At the hybrid DFT (HSE06) level, CuCo<sub>7</sub> (P-6m2) (remark: doubtful: the cell isn't fully relaxed) shows an E<sub>f</sub> of 0.0 eV per atom.

According to DFT (PBEsol), PbHgZnSe<sub>3</sub> (P3m1) has an E<sub>f</sub> of -0.3 eV per atom.

According to DFT (PBEsol), InGa<sub>2</sub>AlAs<sub>4</sub> (I-4) has an E<sub>f</sub> of -0.3 eV per atom.

At the PET-OMAD-S (machine-learned potential) level, Lu<sub>4</sub>AsTe<sub>3</sub> (Cmmm) shows an E<sub>f</sub> of -1.1 eV per atom.

At the hybrid DFT (HSE06) level, CsKZn<sub>2</sub>As<sub>2</sub> (P-3m1) shows an E<sub>f</sub> of -0.5 eV per atom.

At the rSCAN level, RbHg<sub>2</sub>AlTe<sub>4</sub> (I222) (remark: doubtful: it includes the strain energy of another functional's geometry) shows an E<sub>f</sub> of -0.6 eV per atom.

According to r2SCAN+SOC, Zr<sub>3</sub>TiPt<sub>4</sub>Pd<sub>8</sub> (I4/mmm) (remark: doubtful: it includes the strain energy of another functional's geometry) has an E<sub>f</sub> of -0.9 eV per atom.

At the RPA@r2SCAN level, TaTiW<sub>2</sub> (Fm-3m) shows an E<sub>f</sub> of 0.0 eV per atom.

At the DFT (r2SCAN) level, Ba<sub>2</sub>ScBiO<sub>6</sub> (R-3) shows an E<sub>f</sub> of -2.7 eV per atom.

At the RPA@r2SCAN level, Ni<sub>2</sub>In (Fd-3m) shows an E<sub>f</sub> of 0.0 eV per atom.

According to SevenNet-l3i5 (machine-learned potential), Zr<sub>4</sub>C<sub>2</sub>SbS (P-6m2) has an E<sub>f</sub> of -1.1 eV per atom.

According to HSE06+D3(BJ), SiCN<sub>2</sub> (Pmn2<sub>1</sub>) (remark: doubtful: it includes the strain energy of another functional's geometry) has an E<sub>f</sub> of -0.1 eV per atom.

At the hybrid DFT (HSE06) level, MgLu<sub>2</sub>B<sub>6</sub> (P6/mmm) (P6/mmm-type order, 33% pairs of dissimilar atoms) (remark: doubtful: it includes the strain energy of another functional's geometry) shows an E<sub>f</sub> of -0.5 eV per atom.

At the PET-MAD-S 1.6 (machine-learned potential) level, RbBaRhF<sub>6</sub> (F-43m) shows an E<sub>f</sub> of -3.0 eV per atom.

Measurements on MgGeO3 (phase not stated) find a formation enthalpy of -1208.3 kJ/mol (298 K). According to DFT-LDA, perovskite MgGeO<sub>3</sub> (Pnma) (remark: doubtful: it includes the strain energy of another functional's geometry) has an E<sub>f</sub> of -2.3 eV per atom.

At the DFT-LDA level, Ni<sub>2</sub>MoGe<sub>2</sub>Si<sub>4</sub> (C222) (remark: doubtful: it includes the strain energy of another functional's geometry) shows an E<sub>f</sub> of 0.0 eV per atom.

At the MS-PBEl level, Ti<sub>3</sub>Pb (I4/mmm) (remark: doubtful: it includes the strain energy of another functional's geometry) shows an E<sub>f</sub> of -0.1 eV per atom.

At the MACE-MPA-0 (machine-learned potential) level, YBiO<sub>3</sub> (P-3m1) shows an E<sub>f</sub> of -2.5 eV per atom.

According to PET-OMat-S (machine-learned potential), Ti<sub>4</sub>Co<sub>3</sub>Ni (Amm2) has an E<sub>f</sub> of -0.4 eV per atom.

According to hybrid DFT (HSE06), K<sub>2</sub>Li<sub>4</sub>Ac<sub>2</sub>BiSb<sub>3</sub> (Cm) has an E<sub>f</sub> of -0.9 eV per atom.

According to vdW-DF-cx, SrRh<sub>2</sub>SiGe (P4/nmm) (remark: doubtful: it includes the strain energy of another functional's geometry) has an E<sub>f</sub> of -0.8 eV per atom.

At the PET-OMat-S (machine-learned potential) level, VRuCu<sub>2</sub> (P4/mmm) shows an E<sub>f</sub> of 0.0 eV per atom.

According to PET-OMAD-S (machine-learned potential), Na3TaSe4 (I-42m) has an E<sub>f</sub> of -0.9 eV per atom.

At the DFT (r2SCAN) level, NbVNi<sub>6</sub> (P-6m2) shows an E<sub>f</sub> of -0.2 eV per atom.